Computed values

- crystalline Mo3AlN4/a-ZrO2, interfacial oxygen 7 nm⁻²: r²SCAN (remark: a learned potential made the glass) work function of the parted electrode 6.041 eV
- Si0.625Ge0.375/Si0.9375Ge0.0625 on Si0.9375Ge0.0625(001): HSE06 + spin-orbit coupling electron barrier from the first layer into the second -0.116 eV, hole barrier from the first layer into the second 0.325 eV, computed first layer's gap 0.885 eV, computed second layer's gap 1.094 eV
- LaYO3/Ba0.5Pb0.5HfO3 on Ba0.5Pb0.5HfO3(001): a dielectric-dependent hybrid + spin-orbit coupling hole barrier from the first layer into the second -0.231 eV, computed first layer's gap 6.871 eV, computed second layer's gap 4.485 eV
- vertical In2Se3-oct/MoTe2 heterostructure of monolayers: r²SCAN+rVV10 with HSE06 band edges (remark: unreliable, as it has next to no gap; this method failed a lab check: barrier for holes) hole barrier from the lower sheet into the upper 1.288 eV
- W(110) on LiF(001) (rock salt structure): r²SCAN+rVV10 spacing 2.49 Å
- crystalline Nb/a-Al2O3, interfacial oxygen 4.5 nm⁻²: r²SCAN with HSE06 band edges (remark: a learned potential made the glass; doubtful) hole barrier 4.295 eV
- orthorhombic AgCu2PS4(110) covered by bcc Ta(110): r²SCAN+rVV10 shortest distance across 2.36 Å, interface dipole -0.08 eV
- β-NaN3(01-12) on top of tetragonal Zr3GeO8(001): r²SCAN+rVV10 with HSE06 band edges valence offset (film less substrate) 1.04 eV, conduction offset (film less substrate) 0.56 eV
- rhombohedral Ga2O3(01-12) covered by orthorhombic Ta3N5(110): r²SCAN+rVV10 work of separation 1.74 J/m², shortest distance across 1.90 Å, interface dipole 0.08 eV
- Pm-3m SmRh(110) on Fd-3m Gd2Ti2O7(110): r²SCAN+rVV10 with HSE06 band edges (remark: this method failed a lab check: a barrier's change between two metals on one substrate; 4f levels left out) electron barrier 0.60 eV, hole barrier 3.89 eV
- rhombohedral CaCN2(01-12) on top of rhombohedral GeTe(11-20): r²SCAN+rVV10 with HSE06 band edges valence offset (film less substrate) -1.57 eV, conduction offset (film less substrate) 2.57 eV
- a-Ba0.9Hf0.1O1.1/Ge interface: dielectric-dependent PBE0 (remark: a learned potential made the glass; this method failed its lab check) computed insulator gap 4.102 eV
- orthorhombic Ba3P4(100) covered by hexagonal VP(10-10): r²SCAN+rVV10 shortest distance across 2.23 Å, interface dipole 1.62 eV
- hexagonal BaAgP(0001) on top of orthorhombic GeSe(100): r²SCAN+rVV10 with HSE06 band edges valence offset (film less substrate) 1.18 eV, conduction offset (film less substrate) 0.59 eV
- P42/mnm IrO2(100) on F-43m ZnS(110): r²SCAN+rVV10 (remark: this method failed a lab check: work of separation) work of separation 1.12 J/m²
- Ge(111) covered by MgPd: r²SCAN interface energy 0.60 J/m²
- rhombohedral MoS2(0001) on top of cubic Cu3NbS4(110): r²SCAN+rVV10 with HSE06 band edges valence offset (film less substrate) -0.32 eV, conduction offset (film less substrate) -1.49 eV
- Ga3Ta/a-Al2O3: r²SCAN with HSE06 band edges (remark: a learned potential made the glass; doubtful) hole barrier 4.428 eV
- F-43m CdS(110) on I-42d CuGaTe2(110): r²SCAN+rVV10 with HSE06 band edges (remark: this method missed its lab check) conduction offset (film less substrate) -0.68 eV
- Cu(001)/La-terminated X1 oxyorthosilicate-structured La2SiO5(010) interface: r²SCAN+rVV10 spacing 1.79 Å
- InP(001) covered by Ti3SiC2: r²SCAN interface energy -0.63 J/m²
- cubic YPt3(110) covered by fcc Ni(110): r²SCAN+rVV10 work of separation 4.15 J/m², shortest distance across 2.39 Å, contact potential -0.34 eV
- ZnO(0001) covered by Pt7Cu: r²SCAN with HSE06 band edges (remark: this method failed its lab check) electron barrier 0.96 eV, hole barrier 1.54 eV
- AlGaN2(0001) covered by CrSi: r²SCAN with HSE06 band edges (remark: this method failed its lab check) electron barrier 2.23 eV, hole barrier 1.96 eV
- R3m BaTiO3(11-20) on I-42d CuAlS2(101): r²SCAN+rVV10 with HSE06 band edges valence offset (film less substrate) -2.81 eV, conduction offset (film less substrate) -2.28 eV
- AlGaAs2(110) covered by V2Ga5: r²SCAN interface energy 1.13 J/m²
- crystalline HfZrN2 on amorphous ZrO2: r²SCAN with HSE06 band edges (remark: a learned potential made the glass; doubtful) hole barrier 4.292 eV
- AlP0.25Sb0.75/AlAs0.4375P0.3125Sb0.25 on InP(110): HSE06 + spin-orbit coupling electron barrier from the first layer into the second -0.019 eV, hole barrier from the first layer into the second 0.340 eV, computed first layer's gap 1.117 eV, computed second layer's gap 1.438 eV
- crystalline AlTa/a-HfO2, interfacial oxygen 2 nm⁻²: r²SCAN with HSE06 band edges (remark: a learned potential made the glass; doubtful) hole barrier 4.161 eV
- I4/m Ta4N5(001) on P2/c GdTaO4(11-1): r²SCAN+rVV10 shortest distance across 2.01 Å, interface dipole -0.66 eV
- cubic RuS2(100) covered by cubic Ba3SnO(100): r²SCAN+rVV10 (remark: this method failed a lab check: work of separation) work of separation 1.53 J/m²
- crystalline TaAlC2/a-HfSiO4, interfacial oxygen 7 nm⁻²: r²SCAN (remark: a learned potential made the glass; this method failed its lab check) effective work function 4.164 eV